Calculated properties

## NpAl3 (space group #221), uniaxially strained by +1.5% along [110]
DFT-HSE06 results
remark: not the ground state
net magnetic moment μ: 1.02 μB per atom

## ZnMn4Se2Te3 (space group I-4m2)
DFT-r2SCAN results
atomic volume: 28.9 Å³/atom

## Ag2ReF6 (space group #164)
DFT-r2SCAN results
calculated bandgap: 1.54 eV

## CuHgAlTe3 (space group #8)
TASK results
calculated bandgap: 1.02 eV

## MgZnSe2 (space group #187)
PET-MAD-S 1.6+D3(BJ) (machine-learned potential) results
stiffness matrix element C44: 28.98 GPa
Hill-averaged Poisson ratio: 0.343
longitudinal sound velocity vl (polycrystalline): 4.389 km/s
shear sound speed (polycrystalline): 2.145 km/s
Debye temperature (elastic): 252.4 K

## Mg2LaAu2Ga2 (space group #166)
DFT-PBEsol results
ΔHf: -0.60 eV/atom

## Li10SnP2S12 (space group P42mc)
DFT-HSE06 results
atomic volume: 19.8 Å³/atom

## BaLi2GeS4 (space group P-421m)
DFT-r2SCAN results
atomic volume: 24.2 Å³/atom

## TaIrNi2 (space group #123)
SevenNet-l3i5 (machine-learned potential) results
stiffness matrix element C44: 78.66 GPa
Hill-averaged Poisson ratio: 0.380
longitudinal sound velocity vl (polycrystalline): 4.769 km/s
shear sound speed (polycrystalline): 2.100 km/s
Debye temperature (elastic): 296.6 K

## V3Co7 (space group #12), biaxially strained by -1% in the (100) plane
DFT-r2SCAN results
DOS within ~0.2 eV of EF: 0.858 states/eV per atom
E_strain: 3.411 meV/atom
average in-plane normal stress (+ tensile, − compressive): -5.142 GPa

## Mg2NCl (space group #166)
DFT-r2SCAN results
lowest optical-branch frequency at the BZ center (negative for an imaginary mode): 93.01 cm^-1

## ZrPtS3Se (space group #6)
r2SCAN+rVV10 results
theoretical density: 5.928 g/cm3
average nearest-neighbor distance: 2.446 Å
cell parameter a: 5.915 Å
b-axis length: 3.644 Å
cell parameter along the c axis: 6.009 Å
β angle of the conventional unit cell: 93.80 deg